With GGA-PBE, we obtain for IrCoAl2 (P4/mmm) a net magnetization of 0.07 μ_B/atom.
With PBEsol+U, we obtain for silver chromium disulfide (P-3m1) (constrained to the NaCrS2 lattice) a net magnetization of 0.75 μ_B/atom.
With RPBE, we obtain for AuCuFe2As2 (P-4m2) a net magnetization of 0.81 μ_B/atom.
Calculations on Lu2Ni3B2C4 (Cmmm) with GGA-PBE yield a net magnetization of 0.00 μ_B/atom.
Calculations on FePt2Ni (P4/mmm) with r²SCAN (remark: not the ground state) yield a net magnetization of 1.29 μ_B/atom.
With HSE, we obtain for cobalt monosilicide (Pmmn) a net magnetization of 0.39 μ_B/atom.
With HSEsol, we obtain for MnMoN2 (P-6m2) (+1% (11-20) biaxial strain) a net magnetization of 0.00 μ_B/atom.
Calculations on MnFePtAl (F-43m) with RPBE yield a net magnetization of 1.02 μ_B/atom.
Calculations on a 2D form of TbLaTe6 (in-plane εxx = εyy = +1.6%) with r²SCAN yield a net magnetization of 0.75 μ_B/atom.
Calculations on CoF2 (P42/mnm) (-2.4% biaxial strain in the (001) plane) with r²SCAN yield a net magnetization of 0.00 μ_B/atom.
Calculations on Cu5Co3 (P-6m2) (at a pressure of 8 GPa) with GGA-PBE yield a net magnetization of 0.60 μ_B/atom.
With PBE+D3(BJ), we obtain for TiPt3SSe7 (P3m1) (+1.2% (11-20) biaxial strain) a net magnetization of 0.01 μ_B/atom.
With GGA-PBEsol, we obtain for ordered Fe3Ge0.5Si0.5 (P4/mmm) (+1% (001) biaxial strain) a net magnetization of 1.54 μ_B/atom.
With DFT-LDA, we obtain for AgCuCoSn (F-43m) a net magnetization of 0.00 μ_B/atom.
Calculations on NdMn2Si2 (I4/mmm) (+2% [001] uniaxial strain) with r²SCAN yield a net magnetization of 1.50 μ_B/atom. As measured, unstrained NdMn2Si2 (ThCr2Si2 type, I4/mmm) has a saturation moment per atom of 1.03 μB (powder, 4.2 K, at 20 kOe, Faraday method).
With LDA+U, we obtain for Mn5SbO12 (C2/m) (+1.2% (001) biaxial strain) a net magnetization of 0.89 μ_B/atom.
Calculations on copper chromium disulfide (R3m) (+2% (0001) biaxial strain) with HSE yield a net magnetization of 0.75 μ_B/atom.
With DFT-LDA, we obtain for a 2D form of GeCrTe3 a net magnetization of 0.60 μ_B/atom.
With DFT-LDA, we obtain for MnNi2Si (Pm-3m) (remark: not the ground state) a net magnetization of 0.94 μ_B/atom.
With GGA-PBEsol, we obtain for MnFeCo6 (P4/mmm) (remark: doubtful) a net magnetization of 1.19 μ_B/atom.
With GGA-PBE, we obtain for NiPd (P-3m1) a net magnetization of 0.49 μ_B/atom.
Calculations on Mg2TiMnO6 (P4/mmm) with AM05 (remark: not the ground state) yield a net magnetization of 0.30 μ_B/atom.
Calculations on VNbO4 (P21/c) with r²SCAN yield a net magnetization of 0.33 μ_B/atom.
With PBE+U, we obtain for CuFeGe2O6 (C222) a net magnetization of 0.50 μ_B/atom.